{"compound": "Ti2Si2O7", "space_group": "P21/c", "system": "double counting: following, bands: r2scan, kelvin: 1200", "method": "r²SCAN+DMFT at 1200 K, paramagnetic", "charge gap of the paramagnetic DMFT solution [eV]": 2.1, "largest screened local moment along one axis from paramagnetic DMFT [Bohr magnetons]": 0.98, "largest equal-time local moment ⟨m_z²⟩^(1/2) from dynamical mean-field theory (DMFT) [Bohr magnetons]": 1.28}
{"compound": "Ni3CdZn4", "space_group": "I-42m", "method": "r²SCAN+rVV10", "density [g/cm3]": 8.19, "E_hull (compound itself excluded from the hull) [meV per atom]": 448, "E_coh [eV atom⁻¹]": 2.61, "electronic DOS g(E_F) [per eV per atom]": 0.40}
{"compound": "Cu2 Fe1 Ga1 S4", "space_group": "P2_1, #4", "method": "hybrid DFT (HSE06)", "calculated band gap E_g [eV]": 1.7}
{"compound": "O5 Sr2 W1", "space_group": "P2_1/c, #14", "method": "DFT (r2SCAN)", "formation energy from the elements [eV atom⁻¹]": -3.0}
{"compound": "ordered Sc0.2Ga0.8N", "space_group": "R3m, #160", "method": "DFT (r2SCAN)", "formation energy from the elements [eV atom⁻¹]": -0.7}
{"compound": "Ca2 Ge2 Mn1 O12 Sr2 Ti1", "space_group": "P1, #1", "method": "DFT (r2SCAN)", "calculated band gap E_g [eV]": 2.0}
{"compound": "Fe3O4 (ferrosoferric oxide)", "space_group": "C2/m, #12", "method": "r²SCAN+U", "density [g/cm3]": 5.07, "E_hull (compound itself excluded from the hull) [meV per atom]": 9, "expt.": "Fe3O4 (Fd-3m): density = 5.175 g/cm³ (298 K)"}
{"compound": "ScCoPd2", "space_group": "P4/mmm", "system": "j: 0.44, double counting: fixed, bands: pbesol, kelvin: 600", "method": "PBEsol+DMFT at 600 K with J = 0.44 eV and a fixed double counting", "magnetic-ion character at the poorer band edge in DMFT, set to 0 if gapless or if a wide band determines the gap [%]": 0.00}
{"compound": "Fe1 Mn2 Na3 O10 Sc3 Zn1", "space_group": "Cm, #8", "method": "DFT (r2SCAN)", "density [g/cm3]": 4.16, "E_hull (compound itself excluded from the hull) [meV per atom]": 56, "E_coh [eV atom⁻¹]": 5.34}
{"compound": "LaAsSe", "space_group": "C2/m", "method": "r²SCAN+rVV10", "average volume per atom [Å^3/atom]": 26}
{"compound": "Ge1 Ni2 S4", "space_group": "Pnma, #62", "method": "r²SCAN+rVV10", "calculated band gap E_g [eV]": 0.7}
{"compound": "OsZn3", "space_group": "P63/mmc", "method": "DFT (r2SCAN)", "net magnetic moment μ [μB/atom]": 0.0}
{"compound": "Ca1 Cu1 F6 O1 V1", "space_group": "Ima2, #46", "method": "DFT (r2SCAN)", "elastic shear modulus [GPa]": 22, "modulus of elasticity in tension [GPa]": 59}
{"compound": "NiCu2", "space_group": "Immm", "method": "DFT (r2SCAN)", "net magnetic moment μ [μB/atom]": 0.0}
{"compound": "Gd7Ni4Sb7", "space_group": "R3", "method": "DFT (r2SCAN)", "elastic shear modulus [GPa]": 48, "modulus of elasticity in tension [GPa]": 120}
{"compound": "Fe5 Si1 W1", "space_group": "Amm2, #38", "method": "DFT (r2SCAN)", "average volume per atom [Å^3/atom]": 12}
{"compound": "Cr1 Ir2 O7", "space_group": "C2/c, #15", "method": "r²SCAN+rVV10", "average volume per atom [Å^3/atom]": 10}
{"compound": "BaCO3 (barium carbonate)", "space_group": "P-62m, #189", "method": "DFT (r2SCAN)", "elastic shear modulus [GPa]": 32, "modulus of elasticity in tension [GPa]": 83}
{"compound": "ZnBe2Si3N6", "space_group": "Cm", "method": "DD-RSH-CAM with spin-orbit coupling", "calculated band gap E_g [eV]": 6.7}
{"compound": "Bi1 Cr2 Si1", "space_group": "Pbcm, #57", "method": "the learned potential PET-OMATPES, at its own relaxed structure and not DFT's", "MLIP-relaxed volume [Å^3/atom]": 17.77, "formation energy ΔE_f with structures relaxed and evaluated by a machine-learned interatomic potential [eV atom⁻¹]": -0.120, "ML-potential decomposition energy (negative if stable, all structures relaxed with the same potential) [meV per atom]": 130}
{"compound": "Ba1 Cd1 O2", "space_group": "P4/mmm, #123", "system": "(112) facet", "method": "DFT (r2SCAN)", "surface energy γ [J/m2]": 0.6}
{"compound": "Cd1 In2 Sb4 Sn1", "space_group": "I-42m, #121", "method": "r²SCAN+rVV10, Reuss's bound at 300 K", "bulk modulus (Reuss bound) at 300 K calculated with r²SCAN [GPa]": 44.4}
{"compound": "Cs1 O4 Os1", "space_group": "I4_1/a, #88", "method": "hybrid DFT (HSE06)", "calculated smallest direct band-gap energy E_g,dir [eV]": 1.39}
{"compound": "In7 Si2", "space_group": "R-3m, #166", "method": "DFT (r2SCAN)", "density [g/cm3]": 5.91, "E_hull (compound itself excluded from the hull) [meV per atom]": 180, "E_coh [eV atom⁻¹]": 2.72, "electronic DOS g(E_F) [per eV per atom]": 0.39}